Computed values

1. Sr7Mg2Sb2Te6 [P-3m1]: r2SCAN+rVV10 density 4.62 g/cm³, energy above competing phases 48 meV/atom, cohesive energy 3.89 eV/atom
2. Ir2FeGa(331) slab [Fm-3m]: r2SCAN surface energy 2.1 J/m²
3. Lu3Y3MoSb2(21-30) slab [P-62m]: r2SCAN surface energy 1.1 J/m²
4. Zr11C8 [C2/m], no spin: r2SCAN density 6.33 g/cm³, cohesive energy 7.39 eV/atom, states at Fermi level 0.309 per eV per atom
5. Sr2ZnUO6 [P2_1/c], elements: metals: r2SCAN energy of the cheapest swap of two unlike atoms 1.93 eV
6. Ba2Sr2In2N [I41/amd]: r2SCAN+rVV10 (remark: the magnetic order is undecided) largest atomic moment 0.09 μB, magnetisation 0.04 T, size of the spin polarisation at Fermi level 62 %
7. CaTiV2O7 [Pnma]: r2SCAN+U net magnetic moment 0.0 μB per atom
8. LiMn14S14I [I-4]: HSE06 density 3.30 g/cm³, energy above competing phases 39 meV/atom